Calculated properties

[r2SCAN+rVV10] AgSbTe (Pnma): V/N = 32.7 Å³/atom
[r2SCAN+rVV10] Mg3Ba2H10 (C2/m, monoclinic): V/N = 12.5 Å³/atom